Calculated properties

Formula; System; Theory; Remark; Enthalpy of reaction at 298 K [eV]
reaction Pt(acac)2(g) + 6 O2(g) → Pt(s) + 6 CO2(g) + 4 CO(g) + 7 H2(g); acac: acetylacetonate; ωB97M-V with measured sublimation enthalpies; this method missed its lab check; -22.06
reaction TiCpCl3(g) + 7/2 SiH2I2(g) → TiSi2(s) + 3/2 SiCl2(g) + 5/2 C2H2(g) + 7/2 H2(g) + 7 I(g); -; ωB97M(2) with measured sublimation enthalpies and rev-vdW-DF2's formation energy of the solid; the same calculation in ωB97M-V missed its lab check; 19.46